First-principles data

Crystal, Symmetry, System, Theory, DOS within ~0.4 eV of E_F [states/eV per atom]
Ta₅Ru₆Cu, "Immm, #71", "neutral ruthenium vacancy (VRu) (14-fold site), supercell of 24 atoms", PBEsol, 0.486
Zr₄P₃O, "Cmmm, #65", -, LDA, 0.530